crystal	space group	method	net magnetic moment [μB/atom]
In₂(CN₂)₃	P6₃22	DFT (r2SCAN)	0.00